First-principles data

Interstitial Ti in 4H-SiC (P63mc) (4H polytype, charge +2, spin 1, about C3v symmetry, nucleus: C with 4 Si at 1.78 to 1.90 Å, 3.99 Å from the atom with the most spin, mean of 3 alike) was studied in r2SCAN on HSE06 geometries (remark: in a test radical the isotropic part was over 25% off the all-electron value), where its isotropic ¹³C hyperfine coupling a equals 5.44 MHz and its axial ¹³C hyperfine coupling b (A∥ = a + 2b) equals 0.70 MHz.